DFT results

According to r²SCAN, cubic AlRhCrTi in F-43m, cubic has an unscreened plasma frequency of 1.28 eV, an rms band velocity at the Fermi level of 1.05 ×10⁵ m/s, a ρλ of 34.0 ×10⁻¹⁶ Ω m² and a current spin polarization of -94 %. At the r²SCAN level, tetragonal AlZnZr2 in P4/mmm, tetragonal shows a spectral extent of optical hyperbolicity of 0.00 eV and an average interband contribution to Im(ε) in the 800–2500 nm range of 37.